Computed values

r2SCAN gives BaNi$_2$Sb$_2$ (space group P2$_1$/m) a bare Drude plasma energy of 3.84 eV, an unscreened plasma energy (minimum over polarisation directions) of 1.96 eV, a lowest plasmon energy of 12.56 eV, a negative of the ratio of the real to the imaginary part of the permittivity at 633 nm of 0.16, a solar-weighted absorptance of an optically thick sample of 48 % and a luminous transmittance T$_{lum}$ for a 10 nm thin film of 50 %.
r2SCAN predicts that Ca$_8$Sn$_2$Bi (space group C2/m) has an orbital-resolved DOS at E$_F$ for Ca 3d (eV⁻¹ per Ca atom) of 0.33, an orbital-resolved DOS at E$_F$ for Sn 5s (eV⁻¹ per Sn atom) of 0.007, an orbital-resolved DOS at E$_F$ for Sn 5p (eV⁻¹ per Sn atom) of 0.058, an orbital-resolved DOS at E$_F$ for Bi 6s (eV⁻¹ per Bi atom) of 0.005 and an orbital-resolved DOS at E$_F$ for Bi 6p (eV⁻¹ per Bi atom) of 0.067.
r2SCAN gives Ca$_2$Mg$_4$Zn$_3$ (space group C2/m) a cell volume per atom of 23.0 Å³ per atom.
r2SCAN gives Ag$_3$AuZn$_6$ (space group P2$_1$/m) an average QTAIM atomic volume of Ag of 17.7 Å³, an average QTAIM atomic volume of Au of 19.9 Å³ and an average QTAIM atomic volume of Zn of 13.4 Å³.
r2SCAN gives Ca$_3$Pd$_2$Au$_4$ (space group C2/m) a volume-normalised absorption cross-section of a small spherical particle in water over 400–700 nm of 26 μm²/μm³ and a volume-normalised absorption cross-section of a small spherical particle in water over 700–1350 nm of 6.5 μm²/μm³.
r2SCAN+rVV10 gives Rb$_4$Pu$_3$ZrS$_8$ (space group R$\bar{3}$m) an unsigned on-site spin magnetic moment (Pu, w/ SOC) of 4.64 μ_B, an unsigned on-site spin magnetic moment (Zr, w/ SOC) of 0.24 μ_B and a net μ$_{spin}$ (SOC) of 15.53 μB per formula unit.
r2SCAN gives ZnAlON (space group Pmc21) a K$_0$ of 172 GPa.
r2SCAN+U gives In$_2$GaVO$_6$ (space group R3) an average QTAIM charge of In of 1.96 e, an average QTAIM charge of Ga of 1.99 e, an average QTAIM charge of V of 1.96 e and an average QTAIM charge of O of -1.31 e.